Ba2ScTaO6 [P4/mmm], -3.6% biaxial strain in the (001) plane | r²SCAN | energy relative to the unstrained cell: 47.09 meV/atom | mean in-plane stress, positive in tension: -16.06 GPa
Co4GeSi3 [R3], +0.5% biaxial strain in the (0001) plane | GFN1-xTB (tight binding) | energy relative to the unstrained cell: 0.493 meV/atom | mean in-plane stress, positive in tension: 1.303 GPa
indium gallium phosphide In3Ga2P5 [I-4m2], +2.4% uniaxial strain along [100] | GFN1-xTB (tight binding) | energy relative to the unstrained cell: 3.562 meV/atom | uniaxial stress, positive in tension: 1.931 GPa
trigonal K2GeF6, +0.5% uniaxial strain along [0001] | r²SCAN | energy relative to the unstrained cell: -0.045 meV/atom | uniaxial stress, positive in tension: 0.253 GPa